| Crystal | Symmetry | Case | Method | Remark | Initial-state EB(defective) − EB(pristine) for Mg 2p, averaged over 9 atoms 2.9 Å from the defect center [eV] | Initial-state EB(defective) − EB(pristine) for Mg 2p, averaged over 6 atoms 4.2 Å from the defect center [eV] |
|---|---|---|---|---|---|---|
| MgO | Fm-3m | Tc on Mg's site, charge -1 | r2SCAN | such values missed their lab check, which had only other elements; the frozen core may make Mg's shifts 10 to 20% too large | -0.35 | -0.47 |